{"formula": "SbGaSe2Te", "sg": "R3m", "xc": "SevenNet-l3i5+D3(BJ) (machine-learned potential)", "energy of formation [eV per atom]": -0.28}
{"formula": "anatase titanium dioxide", "xc": "DFT-LDA", "density [g/cm³]": 4.013, "mean distance to the nearest neighbour [Å]": 1.911, "lattice constant a [Å]": 3.739, "lattice constant c [Å]": 9.455, "shortest distance from Ti to another atom [Å]": 1.911, "lab value": "density = 3.79 g/cm³ (anatase, single crystal), a = 3.784, c = 9.507 Å (anatase)"}
{"formula": "Y2ScAlO6", "sg": "P-6m2", "xc": "GW (G0W0@PBEsol)", "computed smallest direct gap [eV]": 5.540}
{"formula": "PdTeSe", "sg": "C2/m", "xc": "r2SCAN meta-GGA", "density of states within about 0.2 eV of the Fermi level [states/eV per atom]": 0.433}